| Compound | Case | Method | Result |
|---|---|---|---|
| gaseous SiMe3(NMe2) | - | PBE0-D3(BJ) | Si-C bond distance, center to ligand 1.871 Å; Si-N bond distance, center to ligand 1.735 Å; IAO charge on the central Si 1.29 e; QTAIM atomic charge q(Si) at the central atom 2.93 e |
| gaseous SiMe3⁺ | singlet, cation of: trimethylsilyl radical | ωB97X-D3(BJ) | Si–C distance (center to ligand) 1.821 Å; C–Si–C valence angle 120 ° |